Computed values

Formula & Space group & System & Method & Remark & Surface energy σ [J/m^2] \\
\hline
rutile-type iridium(IV) oxide & - & (100) facet, thickness t = 9.0 Å & MACE-MPA-0 (machine-learned potential) & - & 1.7 \\
TaWN$_2$ & P$\bar{6}$m2, hexagonal & (11$\bar{2}$0) facet, thickness t = 5.8 Å & r²SCAN+SOC & doubtful: it includes the strain energy of another functional's geometry & 2.4 \\
Pb$_3$Cd$_2$Te$_5$ & C2/m, monoclinic & (100) facet, thickness t = 6.4 Å & PET-OMAD-S (machine-learned potential) & - & 0.5 \\
Fe$_5$Ni$_2$ & C2/m, monoclinic & (100) facet, thickness t = 12.2 Å & DFT-r2SCAN & doubtful: it includes the strain energy of another functional's geometry & 2.4 \\